DFT results

Formula  Symmetry  Case  Theory  Remark  Result
MnPtNi2  I-4m2  -  HSE06  -  volume per atom 13.6 Å^3/atom
Si4GeC3  P-43m  -  PBEsol  -  electronic density of states near the Fermi level (within about 0.4 eV) 0.180 states/eV per atom; mixing energy relative to SiC and SiGe in the F-43m structure 391.3 meV atom⁻¹
inverse perovskite Ti3InN  -  -  PBEsol+DMFT  -  highest long-lived on-site d-electron moment in the paramagnetic (PM) phase 0.267 μ_B; max. d-shell μ_inst 1.623 μ_B; quasiparticle mass enhancement 1.339
InAl2NP2  I-4m2  -4.5% uniaxial strain along [001]  mBJ  -  computed Eg (direct) 1.439 eV
Cs4Mg2SnSi  Amm2  -  r2SCAN  -  lowest q = 0 optical phonon frequency ν_opt (minus sign if imaginary) 33.34 cm-1
CsScSeTe  R3m  -  PBEsol  -  enthalpy of formation -1.42 eV/atom
Ti2Ru2CN  Imm2  -  PBEsol  -  enthalpy of formation -0.55 eV/atom
TmSc2O4I  P4/mmm  -  r2SCAN  -  enthalpy of formation -3.28 eV/atom
RbCrS2  R3m  under biaxial strain of +2% in the (10-10) plane, other dimensions fixed  LDA  -  max. atomic spin moment ms 2.874 μ_B; energy relative to the unstrained structure 7.987 meV atom⁻¹; average in-plane stress (σxx + σyy)/2 (tensile > 0) 3.079 GPa
Sr2IrCoSi2  P-4m2  -  HSE12s  -  electronic density of states near the Fermi level (within about 0.2 eV) 0.416 states/eV per atom
Rh3In  I4/mmm  -  PBEsol  -  volume per atom 14.8 Å^3/atom
TaPd  P4/nmm  -1.6% [100] uniaxial strain  HISS  -  computed Eg 0.00 eV
GaBP2  P-4m2  -  r2SCAN  -  computed Eg (direct) 0.995 eV
IrRh  I4_1/amd  -  rev-vdW-DF2  -  volume per atom 14.1 Å^3/atom
Zr7In  Fm-3m  -  PET-MAD-S 1.6 (machine-learned potential)  -  c11 72.12 GPa; c12 74.35 GPa; c44 38.49 GPa
VW  Cmmm  -  PBEsol  -  volume per atom 14.3 Å^3/atom
Fr2AsCl5  I4mm  under biaxial strain of +0.75% in the (001) plane  r2SCAN  -  static k value 6.8
Ti3Pt  P6_3/mmc  -  PBEsol  without LO-TO splitting  highest phonon wavenumber at q = 0 (without LO–TO splitting) 314 cm-1
NiPdAu2Sn8  I4/mmm  -  HSE06  -  electronic density of states near the Fermi level (within about 0.4 eV) 0.364 states/eV per atom; Voigt–Reuss–Hill shear modulus 7.28 GPa; VRH Young's modulus 21.20 GPa; frequency of the highest optical mode at Γ in the computed cell 156.1 cm-1; mixing energy relative to PdAuSn4 and NiAuSn4 in the P4/mmm structure -2.249 meV atom⁻¹; Voigt-Reuss-Hill Poisson ratio ν_VRH 0.456
Cu2Bi2O2SSe  P4mm  -  rVV10  -  Voigt–Reuss–Hill shear modulus 29.40 GPa; VRH Young's modulus 78.22 GPa; c11 136.8 GPa; c12 56.83 GPa; c13 55.89 GPa
Ti5Ni3  P4/mmm  -  HISS  -  volume per atom 14.1 Å^3/atom
In2Ga2PAs3  P3m1  +2.4% [0001] uniaxial strain  vdW-DF2  -  volume per atom 29.2 Å^3/atom
RbAsS2  Cc  -  LDA  -  enthalpy of formation -0.70 eV/atom
Sc2RhPt  P4/mmm  -  PBEsol  -  electronic density of states near the Fermi level (within about 0.2 eV) 0.546 states/eV per atom; average Fermi velocity 5.389 10⁵ m/s; Voigt–Reuss–Hill shear modulus 39.43 GPa; VRH Young's modulus 108.9 GPa; c11 191.2 GPa; c12 126.6 GPa